| Compound | Case | Method | Remark | Result |
|---|---|---|---|---|
| a-InGaZnO4 at a low density of 5.53 g/cm³ | O atom (neighbours Ga at 1.81 Å (which has 4 O), Ga at 1.86 Å (3 O), In at 2.14 Å (6 O); 3.06 Å from the defect) at an O vacancy (charge 0; the missing O was bonded to 1 Ga and 2 Zn; nearest metals Ga at 1.4 Å, Zn at 1.8 Å, Ga at 2.9 Å, Zn at 3.1 Å and Ga at 3.8 Å) | HSE06 on r²SCAN geometries | such values missed their lab check; a learned potential made the glass | quadrupole coupling C_Q of ¹⁷O 5.39 MHz; field-gradient asymmetry η 0.52 |
| amorphous InGaZnO_x (In/Ga/Zn molar ratio 2/1/1) | O atom (bonded to 2 In and 1 Ga; 3.96 Å from the defect) at an O vacancy holding one H (charge +1; as H on metal; the missing O was bonded to 2 In and 1 Ga; nearest metals In at 2.1 Å, In at 2.4 Å, Zn at 2.6 Å, Ga at 2.7 Å and Zn at 3.1 Å) | HSE06 on r²SCAN geometries | such values missed their lab check; a learned potential made the glass | quadrupole coupling C_Q of ¹⁷O 5.32 MHz |
| amorphous oxide of Ga and Zn in the atomic ratio 5:1 | O atom (bonded to 2 Ga and 2 Zn; 2.84 Å from the defect) at interstitial H (charge +1; as a hydroxyl; nearest metals Zn at 2.4 Å, Ga at 2.6 Å, Ga at 2.6 Å, Zn at 2.8 Å and Zn at 2.8 Å) | r2SCAN meta-GGA | such values missed their lab check; a learned potential made the glass | quadrupole coupling C_Q of ¹⁷O 3.14 MHz; field-gradient asymmetry η 0.31 |
| amorphous InGaZnO_x (In/Ga/Zn molar ratio 3/2/1) | O atom (bonded to 2 In, 1 Ga and 1 Zn at 1.89 to 2.41 Å), defect-free, quenched sample 2 | r²SCAN with semicore states | such values missed their lab check; a learned potential made the glass | quadrupole coupling C_Q of ¹⁷O -3.71 MHz |
| amorphous InGaZnO_x (In/Ga/Zn molar ratio 1/3/6) | O atom (bonded to 1 Ga and 3 Zn; 3.85 Å from the defect) at interstitial H (charge -1; as H on metal; nearest metals Zn at 1.6 Å, Zn at 1.7 Å, Ga at 2.3 Å, Zn at 2.8 Å and In at 3.1 Å) | r2SCAN meta-GGA | such values missed their lab check; a learned potential made the glass; usually not the lowest form at this charge | quadrupole coupling C_Q of ¹⁷O 2.69 MHz; field-gradient asymmetry η 0.07 |
| amorphous InGaZnO_x (In/Ga/Zn molar ratio 4/2/3) | O atom (bonded to 1 In and 2 Ga at 1.85 to 2.21 Å), defect-free, quenched sample 2 | LAK on r²SCAN geometries | such values missed their lab check; a learned potential made the glass | quadrupole coupling C_Q of ¹⁷O 4.40 MHz |
| amorphous oxide of In and Ga in the atomic ratio 1:2 | O atom (bonded to 3 Ga; 3.47 Å from the defect) at an O vacancy holding two H (charge +2; as one H on metal and a hydroxyl; the missing O was bonded to 4 Ga; nearest metals Ga at 1.8 Å, Ga at 2.0 Å, Ga at 2.2 Å, Ga at 2.2 Å and Ga at 3.3 Å) | HSE06 on r²SCAN geometries | such values missed their lab check; a learned potential made the glass | quadrupole coupling C_Q of ¹⁷O 6.04 MHz |
| amorphous InGaZnO_x (In/Ga/Zn molar ratio 10/1/1) | O atom (bonded to 3 In; 2.69 Å from the defect) at an O vacancy (charge 0; the missing O was bonded to 3 In; nearest metals In at 1.4 Å, In at 2.1 Å, In at 2.2 Å, In at 3.2 Å and In at 3.6 Å) | LAK on r²SCAN geometries | such values missed their lab check; a learned potential made the glass | quadrupole coupling C_Q of ¹⁷O 4.21 MHz |
| amorphous In-Ga-Zn oxide (In:Ga:Zn = 3:1:2) | O atom (bonded to 2 In and 2 Zn; 3.56 Å from the defect) at an O vacancy holding two H (charge +2; as one H on metal and a hydroxyl; the missing O was bonded to 2 In and 1 Ga; nearest metals In at 2.1 Å, In at 2.4 Å, Ga at 2.4 Å, Ga at 3.2 Å and Zn at 3.5 Å) | LAK on r²SCAN geometries | such values missed their lab check; a learned potential made the glass; the sign means little, as η is near 1 | quadrupole coupling C_Q of ¹⁷O 2.90 MHz |
| amorphous In-Ga-Zn oxide (In:Ga:Zn = 3:1:1) | O atom (bonded to 3 In and 1 Zn at 1.92 to 2.44 Å), defect-free, quenched sample 1 | HSE06 on r²SCAN geometries | such values missed their lab check; a learned potential made the glass | quadrupole coupling C_Q of ¹⁷O 3.09 MHz |
| amorphous In-Ga-Zn oxide (In:Ga:Zn = 1:4:1) | O atom (bonded to 1 In, 2 Ga and 1 Zn at 1.86 to 2.33 Å), defect-free, quenched sample 1 | r2SCAN meta-GGA | such values missed their lab check; a learned potential made the glass | quadrupole coupling C_Q of ¹⁷O -3.40 MHz; field-gradient asymmetry η 0.72 |
| amorphous InGaZnO_x (In/Ga/Zn molar ratio 5/1/6) | O atom (bonded to 1 In and 3 Zn; 2.68 Å from the defect) at an O vacancy holding two H (charge +2; as one H on metal and a hydroxyl; the missing O was bonded to 1 In and 3 Zn; nearest metals Zn at 1.8 Å, In at 2.0 Å, Zn at 2.4 Å, Zn at 2.4 Å and In at 3.6 Å) | HSE06 on r²SCAN geometries | such values missed their lab check; a learned potential made the glass; includes a lasting rearrangement of the glass | quadrupole coupling C_Q of ¹⁷O 2.36 MHz |
| amorphous In-Ga-Zn oxide (In:Ga:Zn = 1:1:4) | O atom (bonded to 1 In, 1 Ga and 1 Zn at 1.87 to 2.15 Å), defect-free, quenched sample 1 | r²SCAN with semicore states | such values missed their lab check; a learned potential made the glass | quadrupole coupling C_Q of ¹⁷O 5.23 MHz |
| amorphous oxide of Ga and Zn in the atomic ratio 1:1 | O atom (neighbours Ga at 1.88 Å (which has 4 O), Ga at 1.92 Å (4 O), Ga at 1.98 Å (4 O); 1.92 Å from the defect) at an O vacancy (charge +2; the missing O was bonded to 2 Ga and 2 Zn; nearest metals Ga at 1.8 Å, Ga at 2.4 Å, Zn at 2.5 Å, Zn at 2.8 Å and Zn at 2.8 Å) | HSE06 on r²SCAN geometries | such values missed their lab check; a learned potential made the glass; includes a lasting rearrangement of the glass | quadrupole coupling C_Q of ¹⁷O 6.41 MHz; field-gradient asymmetry η 0.27 |
| am-In2O3 | O atom (bonded to 3 In; 3.85 Å from the defect) at interstitial H (charge -1; as H on metal; nearest metals In at 1.9 Å, In at 2.0 Å, In at 2.8 Å, In at 2.8 Å and In at 3.1 Å) | LAK on r²SCAN geometries | such values missed their lab check; a learned potential made the glass; usually not the lowest form at this charge; includes a lasting rearrangement of the glass | quadrupole coupling C_Q of ¹⁷O 2.22 MHz |
| amorphous InGaZnO_x (In/Ga/Zn molar ratio 1/1/2) | O atom (bonded to 1 In and 2 Zn; to 1 In and 3 Zn without the defect; 2.52 Å from the defect) at an O vacancy holding one H (charge +1; as H on metal; the missing O was bonded to 2 In and 2 Zn; nearest metals In at 1.9 Å, Zn at 2.5 Å, In at 2.6 Å, Zn at 3.0 Å and Zn at 3.4 Å) | r2SCAN meta-GGA | such values missed their lab check; a learned potential made the glass | quadrupole coupling C_Q of ¹⁷O 3.79 MHz; field-gradient asymmetry η 0.71 |
| amorphous InGaZnO_x (In/Ga/Zn molar ratio 5/1/3) | O atom (neighbours Ga at 1.94 Å (which has 5 O), In at 2.07 Å (5 O), In at 2.09 Å (5 O); 2.44 Å from the defect) at interstitial H (charge -1; as H on metal; nearest metals In at 1.8 Å, In at 2.3 Å, In at 2.4 Å, Zn at 2.7 Å and In at 3.4 Å) | r2SCAN meta-GGA | such values missed their lab check; a learned potential made the glass; usually not the lowest form at this charge; includes a lasting rearrangement of the glass | quadrupole coupling C_Q of ¹⁷O 4.45 MHz; field-gradient asymmetry η 0.10 |
| amorphous Ga-Zn oxide (Ga:Zn = 1:5) | O atom (bonded to 4 Zn; 3.08 Å from the defect) at interstitial H (charge -1; as H on metal; nearest metals Zn at 1.6 Å, Zn at 2.7 Å, Zn at 2.8 Å, Zn at 3.0 Å and Zn at 3.2 Å) | HSE06 on r²SCAN geometries | such values missed their lab check; a learned potential made the glass; usually not the lowest form at this charge; includes a lasting rearrangement of the glass | quadrupole coupling C_Q of ¹⁷O -1.70 MHz |
| amorphous InGaZnO_x (In/Ga/Zn molar ratio 1/3/2) | O atom (bonded to 1 Ga and 2 Zn; to 1 Ga and 3 Zn without the defect; 2.23 Å from the defect) at interstitial H (charge +1; as a hydroxyl; nearest metals Zn at 2.4 Å, Zn at 2.5 Å, In at 2.6 Å, Zn at 2.7 Å and Zn at 3.0 Å) | r2SCAN meta-GGA | such values missed their lab check; a learned potential made the glass | quadrupole coupling C_Q of ¹⁷O 2.64 MHz; field-gradient asymmetry η 0.77 |
| amorphous In-Zn oxide (In:Zn = 2:1) | O atom (bonded to 4 In at 2.13 to 2.26 Å), defect-free, quenched sample 1 | r²SCAN with semicore states | such values missed their lab check; a learned potential made the glass | quadrupole coupling C_Q of ¹⁷O 1.24 MHz |
| amorphous In-Ga-Zn oxide (In:Ga:Zn = 2:2:1) | O atom (bonded to 1 Ga and 2 Zn; 3.21 Å from the defect) at interstitial H (charge -1; as H on metal; nearest metals Zn at 1.8 Å, In at 1.8 Å, Ga at 2.5 Å, Ga at 3.1 Å and In at 3.2 Å) | HSE06 on r²SCAN geometries | such values missed their lab check; a learned potential made the glass; usually not the lowest form at this charge | quadrupole coupling C_Q of ¹⁷O 3.21 MHz |
| amorphous InGaZnO_x (In/Ga/Zn molar ratio 2/1/3) | O atom (bonded to 3 In and 1 Zn; 2.84 Å from the defect) at an O vacancy holding two H (charge +2; as one H on metal and a hydroxyl; the missing O was bonded to 1 In and 2 Zn; nearest metals Zn at 1.9 Å, In at 2.2 Å, Zn at 2.4 Å, In at 3.1 Å and Zn at 3.6 Å) | r2SCAN meta-GGA | such values missed their lab check; a learned potential made the glass | quadrupole coupling C_Q of ¹⁷O 2.07 MHz; field-gradient asymmetry η 0.33 |
| amorphous In-Ga-Zn oxide (In:Ga:Zn = 2:3:1) | O atom (bonded to 2 In and 1 Ga; 1.66 Å from the defect) at interstitial H (charge -1; as a hydroxyl; nearest metals Zn at 2.4 Å, In at 2.5 Å, In at 2.5 Å, In at 2.6 Å and In at 2.9 Å) | LAK on r²SCAN geometries | such values missed their lab check; a learned potential made the glass; metals trap two of the electrons, and in HSE06 such forms are almost never as stable as charge +1; includes a lasting rearrangement of the glass | quadrupole coupling C_Q of ¹⁷O 4.08 MHz |
| amorphous InGaZnO_x (In/Ga/Zn molar ratio 4/1/1) | O atom (bonded to 3 In and 1 Zn at 2.10 to 2.15 Å), defect-free, quenched sample 1 | HSE06 on r²SCAN geometries | such values missed their lab check; a learned potential made the glass | quadrupole coupling C_Q of ¹⁷O 2.38 MHz |